Computed values

formula & case & functional & remark & result \\
\hline
molybdenum thermal ALD on the Mo(110) surface by alternating Mo(C6H6)2 and H2 pulses & doses: 10 Pa for 2 s then 100 Pa for 10 s, with 5 s purges & a mean-field microkinetic model on optB88-vdW//rev-vdW-DF2 (worse than guessing on published processes) & this model missed its lab check; the model has no sink for the precursor's carbon, so any that stays limits growth; unlimited, CVD-like growth from an endless supply of gas, with solid MoC favoured & net per-cycle Mo growth at 100 °C 34 atoms/nm² \\
thermal ALD of MoSi2 on Mo/Si-terminated tetragonal MoSi2(110) from MoCl4, then SiH3Cl & doses: 10 Pa for 2 s then 100 Pa for 10 s, with 5 s purges & a mean-field microkinetic model on optB88-vdW//rev-vdW-DF2 (worse than guessing on published processes) & this model missed its lab check; some by-products' volatility is assumed; no growth of MoSi2; that may be false, as this functional puts deposition too far uphill & net per-cycle Mo growth at 100 °C 0.00 atoms/nm²; net per-cycle Si growth at 100 °C 0.00 atoms/nm²; net per-cycle Mo growth at 200 °C 0.10 atoms/nm²; net per-cycle Si growth at 200 °C 0.20 atoms/nm² \\